Calculated properties

| crystal | symmetry | case | functional | formation energy [eV] |
|---|---|---|---|---|
| Ga<sub>2</sub>In<sub>2</sub>P<sub>3</sub>As | P1, #1 | neutral In<sub>Ga</sub> defect (site 4 of 4), vs. pure elements, 32 atoms/cell | r2SCAN | 0.27 |